Simulation summary

formula	space group	system	theory	remark	energy per atom referenced to the P3m1-ordered phase with 6% unlike pairs [meV per atom]
W2Se3Te	P-3m1	P-3m1 order with 24% unlike pairs	LDA	doubtful: it includes the strain energy of another functional's geometry	0.949
Mo2Se3Te	P3m1	P3m1 order with 24% unlike pairs	PBE+D3(BJ)	-	0.000
ordered W$_{0.5}$Mo$_{0.5}$N	P$\bar{6}$m2, No. 187	-	optB88-vdW	doubtful: it includes the strain energy of another functional's geometry	-2.504